Computed values

r²SCAN+U predicts that LuFe₂O₄ (space group #10) has a G of 58 GPa and a Young's modulus E of 157 GPa.
DFT (r2SCAN) predicts that Ti2Fe2Ir2GaGe (space group P-4m2) has a G of 72 GPa and a Young's modulus E of 192 GPa.
DFT (PBEsol) gives Nb3WC4 (space group Pmmn) a G of 197 GPa and a Young's modulus E of 495 GPa.
DFT (r2SCAN) gives Ba(O₂)₃ (space group #15) a G of 9 GPa and a Young's modulus E of 25 GPa.